DFT-r2SCAN run on K3NiO2 (P4_2/mnm) finished: lattice constant a = 6.048 Å, lattice constant c = 6.901 Å, density = 2.737 g/cm³, mean distance to the nearest neighbour = 2.222 Å, shortest distance between two atoms = 1.752 Å